| Crystal | Symmetry | System | Method | Remark | Result |
|---|---|---|---|---|---|
| rhombohedral NaAg$_3$Ni$_2$O$_6$ (sodium silver nickel oxide) | No. 167 | temperature: 600, bands: hse06, carriers: electrons, doping: 19 | r²SCAN's bands fitted to HSE06's (with spin-orbit coupling) | - | E$_g$ used (HSE06+SOC) 1.41 eV |
| Fe2VAl | I-4m2 | - | r²SCAN | - | maximum local moment m$_{max}$ 2.71 μB; saturation magnetic polarisation J$_s$ 0.73 T; magnitude of the spin polarisation P at the Fermi energy 30 % |
| monoclinic Ca$_3$Bi$_2$Te$_6$ (calcium bismuth telluride) | No. 10 | - | r²SCAN+rVV10 | - | E$_f$ -1.2 eV per atom |
| Sc2FeC2 | I4/mmm | double counting: fixed, bands: r2scan, kelvin: 600 | r²SCAN+DMFT at 600 K with a fixed double counting, paramagnetic, with an assumed rate for phonons | with mostly assumed scattering | ρ$_{DMFT}$(600 K) 97 micro-ohm cm; Seebeck coefficient S of the paramagnetic phase at T = 600 K from DMFT 4 μV K⁻¹ |